{"compound": "Mn on the Si site at the (101) twin boundary in MnP-type NiSi", "system": "1.98 solutes per nm² of boundary", "method": "PBEsol + Landauer transport", "remark": "the same calculation in r2SCAN missed its lab check on pure metals' clean boundaries; a lower structure may exist; what a magnetic solute adds depends strongly on the functional; may not be converged", "specific resistance of one spin channel alone (spin up) [fΩ m²]": 4.70, "specific resistance of one spin channel alone (spin down) [fΩ m²]": 4.66}
{"compound": "Σ9 (114) twin boundary in B20 CoSi", "method": "LDA + Landauer transport", "remark": "the same calculation in r2SCAN missed its lab check on pure metals' clean boundaries; sensitive to the cell, as the crystal has few channels; its magnetic state is unsure", "specific resistance of one spin channel alone (spin up) [fΩ m²]": 51.2, "specific resistance of one spin channel alone (spin down) [fΩ m²]": 51.2}
{"compound": "the L10 TiAl(101) / 7.2 Cl atoms per nm² / L10 TiAl(101) junction", "system": "listed from the bottom up, close-packed rows parallel, the two leads aligned", "method": "LDA + Landauer transport", "remark": "the same calculation in r2SCAN missed its lab check on sharp joins of pure metals; an idealized interface; its magnetic state is unsure; a lower structure may exist", "specific resistance of one spin channel alone (spin up) [fΩ m²]": 4.80, "specific resistance of one spin channel alone (spin down) [fΩ m²]": 4.80}
{"compound": "Mo in the Σ = 5 (210) symmetric tilt boundary of fcc Cu, tilt axis [001]", "system": "on Cu sites, solute coverage 1.17 atoms/nm²", "method": "PBEsol + Landauer transport", "remark": "the same calculation in r2SCAN missed its lab check on pure metals' clean boundaries; what a magnetic solute adds depends strongly on the functional; the functionals differ on the solute's moment; may not be converged; its magnetic state is unsure", "specific resistance of one spin channel alone (spin up) [fΩ m²]": 0.944, "specific resistance of one spin channel alone (spin down) [fΩ m²]": 0.944}
{"compound": "cobalt at a coherent Σ3 (111)[1-10] twin boundary in face-centered cubic iridium", "system": "on Ir sites, solute coverage 3.12 atoms/nm²", "method": "LDA + Landauer transport", "remark": "the same calculation in r2SCAN missed its lab check on pure metals' clean boundaries; what a magnetic solute adds depends strongly on the functional; may not be converged", "specific resistance of one spin channel alone (spin up) [fΩ m²]": 0.477, "specific resistance of one spin channel alone (spin down) [fΩ m²]": 0.269}
{"compound": "Mn-doped Σ17(530)[001] symmetric tilt grain boundary in bcc Mo", "system": "on Mo sites, solute coverage 1.15 atoms/nm²", "method": "r2SCAN + Landauer transport", "remark": "this method missed its lab check on pure metals' clean boundaries; what a magnetic solute adds depends strongly on the functional; the functionals differ on the solute's moment; may not be converged", "specific resistance of one spin channel alone (spin up) [fΩ m²]": 1.65, "specific resistance of one spin channel alone (spin down) [fΩ m²]": 1.60}
{"compound": "Ni-doped Σ5 (001) twist grain boundary of fcc Rh", "system": "on Rh sites, solute coverage 1.38 atoms/nm²", "method": "PBEsol + Landauer transport", "remark": "the same calculation in r2SCAN missed its lab check on pure metals' clean boundaries; what a magnetic solute adds depends strongly on the functional; the functionals differ on the solute's moment; may not be converged; its magnetic state is unsure", "specific resistance of one spin channel alone (spin up) [fΩ m²]": 0.875, "specific resistance of one spin channel alone (spin down) [fΩ m²]": 0.875}